Simulation summary

| formula | space group | system | functional | energy per unit area to pull the two half-crystals rigidly apart by 2.2 Å [J/m2] | rigid separation energy in the large-separation limit [J/m2] |
|---|---|---|---|---|---|
| Al | Fm-3m | cleavage through a sheet of Sc on Al sites in the (111) plane, 3.63 Sc per nm² or 1 per 4 primitive cells of the plane, neutral cell, cut between atomic planes 2.30 Å apart | r2SCAN meta-GGA | 1.728 | 1.934 |